DFT results

- Ta2N (space group P-31m), He trapped at a vacancy of N, the lowest of the inequivalent N sites, He next to 3 Ta, including the vacancy's formation, He taken from He gas, removed N referred to the pure element: r2SCAN+rVV10 on rescaled r2SCAN geometries (remark: not checked against measurements) heat of solution without zero-point correction 7.07 eV, solution energy including r2SCAN zero-point energy 7.18 eV
- HfN (space group Fm-3m), Ga on N's site, rich limits set by the pure elements or spontaneous vacancies, ignoring other compounds: optB86b-vdW on r2SCAN geometries (remark: not checked against measurements) defect formation energy of dissolved Ga, Hf-rich chemical potentials, bulk Ga reference 3.44 eV, defect formation energy of dissolved Ga, N-rich chemical potentials, bulk Ga reference 5.09 eV
- TaTiN2 (space group I41/amd, tetragonal), Mg interstitial defect, atomically ordered alloy: PBEsol on r2SCAN geometries (remark: not checked against measurements; a lower, disordered structure isn't counted; it pushes an atom of Ti off its site) E_sol(Mg) vs. bulk Mg 8.29 eV
- molybdenum phosphide (space group P-6m2, hexagonal), Mn at the Mo position, Δμi ≤ 0 and vacancy E_f ≥ 0 as the only bounds on the rich limits, no limits from other compounds: RPBE on r2SCAN geometries (remark: not checked against measurements) defect formation energy of dissolved Mn, Mo-rich chemical potentials, bulk Mn reference 0.83 eV, defect formation energy of dissolved Mn, P-rich chemical potentials, bulk Mn reference -0.43 eV
- rhodium silicide (space group Pnma, orthorhombic), Mg at the Rh position, Δμi ≤ 0 and vacancy E_f ≥ 0 as the only bounds on the rich limits, no limits from other compounds: PBEsol on r2SCAN geometries (remark: not checked against measurements) defect formation energy of dissolved Mg, Rh-rich chemical potentials, bulk Mg reference 2.11 eV, defect formation energy of dissolved Mg, Si-rich chemical potentials, bulk Mg reference 0.34 eV
- iridium monosilicide (space group Pnma, orthorhombic), Bi at the Ir position, Δμi ≤ 0 and vacancy E_f ≥ 0 as the only bounds on the rich limits, no limits from other compounds: optB86b-vdW on r2SCAN geometries (remark: not checked against measurements) defect formation energy of dissolved Bi, Ir-rich chemical potentials, bulk Bi reference 3.82 eV, defect formation energy of dissolved Bi, Si-rich chemical potentials, bulk Bi reference 2.53 eV
- Ti2CN (space group I41/amd, tetragonal), Au at the Ti position, atomically ordered alloy: RPBE on r2SCAN geometries (remark: not checked against measurements) heat of solution of gold (references: bulk Au and bulk Ti) 7.73 eV
- dinickel silicide (space group Pnma, orthorhombic), W at the Si position, Δμi ≤ 0 and vacancy E_f ≥ 0 as the only bounds on the rich limits, no limits from other compounds: RPBE on r2SCAN geometries (remark: not checked against measurements) defect formation energy of dissolved W, Ni-rich chemical potentials, bulk W reference 1.20 eV, defect formation energy of dissolved W, Si-rich chemical potentials, bulk W reference 2.75 eV